Computed values

HfNb2MoC4 in C2/m, (010) face, 7.9 Å film by BEEF-vdW => near-Fermi-level density of states (DOS, window half-width ≈ 0.2 eV) 0.531 states/eV per atom
Ta4Rh3 in P6/mmm, neutral Ta vacancy (15-fold site), 28-atom cell by DFT (r2SCAN) => average displacement of first-nearest-neighbor atoms away from the defect site 0.036 Å, maximum displacement of a host atom from its unrelaxed position 0.155 Å
MgGa2Se3Te in C2 by DFT-LDA => directional harmonic mean hole mass ⟨1/mh*⟩⁻¹ 0.309 m_0
Ti4Pd in I4/mmm, (001) face, 8.5 Å film by hybrid DFT (HSE06) => work function 3.2 eV
D024 ZrPt3 in P63/mmc, (0001) surface, 11.5 Å film by DFT (r2SCAN) => specific surface energy 2.0 J/m²
HfZrV4 in F-43m, Na substituting for Hf, 1 in 4 by PET-OMAD-S (machine-learned potential) => ΔE_sub 2.8 eV
CrIr2Rh in Ama2, (010) face, 9.3 Å film by DFT-LDA (remark: doubtful) => work function 5.2 eV
NbS in P-3m1, O_S, 1 in 18 by hybrid DFT (HSE06) => ΔE_sub -0.3 eV
Ta6WMo in I4/mmm, (100) surface, 4.6 Å film by DFT (r2SCAN) => work function 4.7 eV
V3SeS3 in Cm by MACE-MPA-0 (machine-learned potential) => polycrystalline transverse sound velocity 3.419 km s⁻¹, Debye temperature (elastic) 444.0 K
Ba3Lu2O6 in I4/mmm by DFT (PBEsol) => frequency of the lowest Γ-point optical mode (negative values denote imaginary frequencies) 50.52 cm⁻¹
ZrTa5Al2C4 in P-3m1, W substituting for Ta (site 3 of 3), 1 in 20 by DFT (r2SCAN) => near-Fermi-level density of states (DOS, window half-width ≈ 0.4 eV) 0.241 states/eV per atom
AgPbAsS3 in P2_1/c, (001) face, 7.3 Å film by DFT (PBEsol) => conduction band minimum below the vacuum level 3.9 eV
TaTiPtAl3 in P6_3mc by DFT (r2SCAN) => R at 589 nm 53.03 %, 589 nm refractive index 3.508, extinction coefficient at 589 nm 3.091, 193 nm refractive index 2.028, extinction coefficient at 193 nm 2.661
LaPtBi in P6_3mc, (11-20) face, 7.1 Å film by hybrid DFT (HSE06) => VBM depth below vacuum 3.8 eV
InGa5TeSe5 in Cm by HSE06+D3 => cell volume per atom 27 Å³/atom